When a (001) film of NiSi (about 8 Å thick, with Pt for the outermost Ni) is calculated with DFT (PBEsol), the E$_{vac}$ − E$_F$ is 4.74 eV.
When the (110) surface plane of HfPdBi in I4mm, tetragonal (7.2 Å thin film) is calculated with DFT (PBE), the E$_{vac}$ − E$_F$ is 3.90 eV.